Within r2SCAN, Pt3Cu3Al2 (space group Pmmm) is found to have a permittivity at 633 nm (ε1) of -8.2 and a permittivity at 633 nm (ε2) of 19. F6 Nb1 Sr1 (space group R-3m) was studied in r2SCAN, where its density equals 2.89 g/cm³. Ac1 Np1 O6 Sc1 (space group P-31c) was studied in r2SCAN shifted to the HSE06 gap, where its onset of direct absorption at 1 per μm equals 3.92 eV, its calculated onset above band gap equals 0.06 eV, its onset of direct absorption at 10 per μm equals 4.87 eV, its direct absorption at 589 nm equals 0.00 per μm and its efficiency of an ideal solar cell 0.5 μm thick by direct absorption equals 0.1 %. Within r2SCAN+rVV10, Ba2 Mn1 Se5 Th1 (space group Cmc21) is found to have a field gradient Vzz (Mn) of 5.52 ×10²¹ V/m², a field gradient's asymmetry (Mn) of 0.34, a quadrupole coupling size (Mn) of 44.0 MHz, a highest NQR line (Mn) of 12.9 MHz, a field gradient Vzz (Th) of 17.4 ×10²¹ V/m² and a field gradient's asymmetry (Th) of 0.75.